First-principles data

Task: estimate the binary-encounter-Bethe (BEB) theory on G0W0 levels//ωB97X-D3(BJ) result for gaseous SiMe3(NHMe) (name: trimethyl(methylamino)silane) (remark: not checked against measurements).
Answer: total electron-impact ionization cross section at 10 eV 0.174 Å², total electron-impact ionization cross section at 12 eV 0.712 Å², total electron-impact ionization cross section at 15 eV 2.49 Å², total electron-impact ionization cross section at 20 eV 6.97 Å², total electron-impact ionization cross section at 30 eV 13.2 Å² and total electron-impact ionization cross section at 50 eV 18.1 Å²

Q: What does binary-encounter-Bethe (BEB) theory on G0W0 levels//ωB97X-D3(BJ) give for gaseous PtO(OH)2 (name: dihydroxooxoplatinum) (remark: not checked against measurements)?
A: The total electron-impact ionization cross section at 10 eV is 0.0404 Å², the total electron-impact ionization cross section at 12 eV is 0.316 Å², the total electron-impact ionization cross section at 15 eV is 1.35 Å², the total electron-impact ionization cross section at 20 eV is 3.65 Å², the total electron-impact ionization cross section at 30 eV is 7.09 Å² and the total electron-impact ionization cross section at 50 eV is 10.3 Å².

Task: estimate the binary-encounter-Bethe (BEB) theory on G0W0 levels//ωB97X-D3(BJ) result for gaseous Sn(OH)3 (name: trihydroxotin) (remark: not checked against measurements).
Answer: total electron-impact ionization cross section at 10 eV 0.0491 Å², total electron-impact ionization cross section at 12 eV 0.234 Å², total electron-impact ionization cross section at 15 eV 1.28 Å², total electron-impact ionization cross section at 20 eV 3.32 Å², total electron-impact ionization cross section at 30 eV 6.30 Å² and total electron-impact ionization cross section at 50 eV 9.00 Å²

Task: estimate the binary-encounter-Bethe (BEB) theory on G0W0 levels//ωB97X-D3(BJ) result for gaseous SnMe3(NHtBu) (name: (tert-butylamido)trimethyltin) (remark: not checked against measurements).
Answer: total electron-impact ionization cross section at 10 eV 0.309 Å², total electron-impact ionization cross section at 12 eV 1.30 Å², total electron-impact ionization cross section at 15 eV 4.22 Å², total electron-impact ionization cross section at 20 eV 11.0 Å², total electron-impact ionization cross section at 30 eV 20.4 Å² and total electron-impact ionization cross section at 50 eV 27.5 Å²